Calculated properties

Within DFT (r2SCAN), a Ga atom (bonded to 4 O; to 5 O without the defect; 2.77 Å from the defect) at an O vacancy with one H 4.1 Å away (charge -1; as H on metal; the missing O was bonded to 2 Ga and 1 Zn; the metals nearest to the vacant site are Zn at 1.3 Å, Ga at 1.4 Å, Ga at 2.5 Å, Ga at 3.3 Å and Ga at 3.7 Å) in gallium zinc oxide (amorphous, 2 Ga per 1 Zn) (remark: not checked against measurements; a learned potential made the glass; metals trap two of the electrons; includes a lasting rearrangement of the glass; without the cell's charged background, about 0.2 eV higher per unit of positive charge; with the core hole its sign may differ) is found to have an initial-state Ga 1s core-level binding energy shift relative to the Ga average in the defect-free film of -0.10 eV and a ΔEB(Ga 1s, initial state) with respect to the same site in the defect-free cell of 0.00 eV.
Within a mean-field microkinetic model on optB88-vdW//rev-vdW-DF2 (worse than guessing on published processes), thermal atomic layer deposition of TaSi2 from Ta(CH3O)5, followed by SiCl4 and then H2, on the Si-terminated TaSi2(10-12) surface (doses: 10 Pa for 2 s then 100 Pa for 10 s then 100 Pa for 10 s, with 5 s purges) (remark: this model missed its lab check; growth from the precursor alone may be false; the model has no sink for the precursor's carbon, so any that stays limits growth; some by-products' volatility is assumed; saturation is unsure, as dense layers rebuild the surface; no growth of TaSi2, with solid C favoured; that may be false, as this functional puts deposition too far uphill; not yet steady) is found to have a net growth per cycle (GPC) of Si at 200 °C of 0.00 atoms/nm² and a net growth per cycle (GPC) of Ta at 200 °C of 0.00 atoms/nm².
Within r2SCAN+rVV10, the band of the antisymmetric C-H stretch of CH3 bonded to Al (4 modes per cell) at the reacting site after the step Hf-O-H* + AlMe3 → Hf-O-AlMe2* + CH4 (earlier: HfCl4 binds at O-H and loses Cl as HCl, then H2O replaces the grafted group's Cl with OH, releasing HCl (three times)) on α-cristobalite SiO2(101) with 4.9 single silanols per nm² (1.6 nm² cell) (remark: not checked against measurements; the product may have lower forms) is found to have an infrared intensity per cell for polarization perpendicular to the surface of 21 km/mol.
Within RPBE on rescaled r2SCAN geometries, a substrate-free layer, 3.05 nm thick, parallel to the (112) plane of Al3Hf (space group I4/mmm, no. 139) (D0₂₂ structure, 13 atomic layers) (remark: this method missed its lab check on elements' work functions) is found to have a work function of 3.90 eV.
Within DFT (r2SCAN), a He_i center in titanium trialuminide (TiAl3) (space group I4/mmm, no. 139) (most stable position, He coordination: 1 Ti + 4 Al) is found to have a He LVM energy (lowest of 3 modes, fixed host) of 56 meV, a second-lowest of the three local vibrational mode energies of He (host atoms fixed) of 56 meV and a vibrational quantum hν of He in a rigid host (stiffest of three modes) of 106 meV.
A Ni_Li center in LiNbO3-type lithium tantalate (chemical potentials referenced to the elemental phases) was studied in r2SCAN with HSE06 band edges (remark: not checked against measurements), where its defect formation energy E^f for a mid-gap Fermi level equals 1.97 eV and its equilibrium charge state for a mid-gap Fermi level equals 1 e.
Within transition-state theory on rev-vdW-DF2//r2SCAN+rVV10, the reaction Si4H10(g) → Si2H5* + Si2H5* (dissociative adsorption) at the two atoms of one dimer (bare Si and bare Si) on 2×1-reconstructed Si(001), otherwise H-terminated (periodic surface cell, 2.36 nm²) (remark: r2SCAN+rVV10 missed its lab check on barriers; a lower path may exist) is found to have a log10 of the gas-surface reaction rate in s⁻¹ per free site at a reactant gas pressure of 1 Torr and 400 °C of 1.1, a log10 of the gas-surface reaction rate in s⁻¹ per free site at a reactant gas pressure of 1 Torr and 600 °C of 0.9, a log10 of the gas-surface reaction rate in s⁻¹ per free site at a reactant gas pressure of 1 Torr and 800 °C of 0.9, a log10 of the gas-surface reaction rate in s⁻¹ per free site at a reactant gas pressure of 1 Torr and 1000 °C of 0.8, a log10 k_ads→TS (k in s⁻¹) at 400 °C of 9.2 and a log10 k_ads→TS (k in s⁻¹) at 600 °C of 10.1.
the TiSi2(131) surface step SiBr3I(ad) → SiBr3(ad) + I(ad) (Strukturbericht C54, Si/Ti-terminated, cell edges a < b < c) was studied in RPBE//rev-vdW-DF2 (remark: it probably has a faster way to split; no saddle, as the path falls straight to the products; the top lies below the separated reactants or products), where its Ea,app along the proposed path (gas-phase reactant as reference) equals -1.05 eV.
an interstitial N atom beneath the Pt(111) surface (N coverage 10.6 atoms/nm² (5 per cell), most weakly bound atom at its most stable site 2.15–4.3 Å below the surface, the rest staying adsorbed) was studied in rev-vdW-DF2 (remark: this method missed its lab check on pure metals; reference state: metastable, as a structure with two adatoms bonded lies lower), where its relative energy vs. surface N equals -0.43 eV.
An O atom (bonded to 1 H at 1.02 Å and 2 Al at 1.77 to 1.83 Å; bonded to the added H; 4.1 Å into the amorphous Al2O3 from the interface) at interstitial H (charge +1; 4.9 Å into the amorphous Al2O3 from the interface) in a stack of bilayer of a-HfO2 on top of a-Al2O3 was studied in HSE06 ΔSCF (remark: atoms' shifts narrowly missed their lab check; one small model of the interface), where its O 1s BE shift (reference: mean peak position inside the amorphous Al2O3, defect absent) equals 1.63 eV.
Within hybrid DFT (HSE06), H_i near HfO2/In-terminated InAs(001) (1.3 Å into the InAs from interface 1, the upper cation-terminated (001) face of InAs against HfO2, bonded to 1 O at charge +1, bonded to 1 O at charge -1) (remark: one site in one model; one charge is only metastable; its depth differs with its charge; this method missed its lab check; includes rebonding) is found to have a vertical trap level above EV of InAs, charge state 0 → +1 of 0.42 eV, a Franck-Condon relaxation energy in charge state +1 after the vertical transition from 0 of 2.10 eV and a ΔQ (+1/0) of 14.0 amu^½ Å.
The etch step (*GeH)(*Si)2Si(OH) + H2O(g) → (*GeH)(*Si)Si(OH)2 + *SiH (H2O breaking the Si-Si back bond) on Si0.5Ge0.5(100)-(2×1):H (one H per dimer atom) (initial d(Si–O) = 1.66 Å, d(Si–Si) = 2.35 and 2.36 Å, d(Si–Ge) = 2.47 Å at the reacting Si, 2.36 Å bond cleaved, 1.22 nm² supercell) was studied in transition-state theory on HSE06-D3(BJ)//r2SCAN+rVV10 (remark: r2SCAN+rVV10 missed its lab check on barriers; one random arrangement of the alloy), where its log₁₀[r(1 Torr, 25 °C)/s⁻¹] for reaction from the gas phase (r per free site) equals -17.0, its log₁₀[r(1 Torr, 250 °C)/s⁻¹] for reaction from the gas phase (r per free site) equals -8.9, its log₁₀[r(1 Torr, 600 °C)/s⁻¹] for reaction from the gas phase (r per free site) equals -4.5, its log10 of the elementary-step rate constant in s⁻¹ from the adsorbed state at T = 25 °C equals -14.5, its log10 of the elementary-step rate constant in s⁻¹ from the adsorbed state at T = 250 °C equals -3.5 and its log10 of the elementary-step rate constant in s⁻¹ from the adsorbed state at T = 600 °C equals 2.3.
Within RPBE//rev-vdW-DF2, the decomposition of H2O* to OH* + H* over Rh(111) in the presence of coadsorbed cyclopentadienyl (Cp) at 1.9 nm⁻² (cell cross-section 1.57 nm^2) is found to have a forward activation barrier from the adsorbed reactant of 1.02 eV, an activation energy of the reverse reaction from the separately adsorbed products of 0.75 eV and a transition-state energy relative to the gas-phase reactant of 0.91 eV.
Within r2SCAN on r2SCAN+rVV10 geometries, a free-standing wurtzite (P6_3mc) ZnO(0001) slab with 7 cation layers (2×2 cell (36 Å²), OH⁻ on the +P face and H⁺ on the −P face, 2 each, 1 Mg-for-Zn substitution(s) in the middle layers) (remark: not checked against measurements; sensitive to the arrangement of H; its sign can depend on which middle layer the dopants took) is found to have a vacuum-level offset of the doped film minus that of the undoped film (positively polarized surface relative to negatively polarized surface) of 0.02 eV.
Within PBEsol on HSE06 geometries, an Al_Si-Cl_C pair in 4H-silicon carbide (space group P63mc, no. 186) (4H polytype, C(h) and Si(k) sites, q = -1, S = 1/2, ~C1) is found to have a N↑ − N↓ summed over all Al atoms of 0.00 electrons, a N↑ − N↓ summed over all C atoms of 0.31 electrons, a N↑ − N↓ summed over all Cl atoms of 0.02 electrons and a N↑ − N↓ summed over all Si atoms of 0.67 electrons.
Within PBEsol on r2SCAN geometries, Cl on O's site (2.4 Å into the amorphous HfO2 from the electrode's outer plane; nearest its centre are Cl at 0.0 Å, Hf at 2.4 Å and Hf at 2.5 Å) in a stack of amorphous HfO2 and amorphous SiO2 between TiN(001) electrodes with 1.7 more O per nm² (remark: atoms' shifts narrowly missed their lab check; one small model of the interface; the stack has a lower, rebuilt form; includes a wider rearrangement of the stack) is found to have a defect-induced initial-state ΔEB(N 1s) for one atom at a distance of 3.3 Å from the defect center of 0.08 eV, a defect-induced initial-state ΔEB(O 1s) for one atom at a distance of 3.4 Å from the defect center of 0.01 eV, a defect-induced initial-state ΔEB(Ti 2p) for one atom at a distance of 3.5 Å from the defect center of -0.02 eV and a defect-induced initial-state ΔEB(Ti 2p) for one atom at a distance of 3.6 Å from the defect center of 0.05 eV.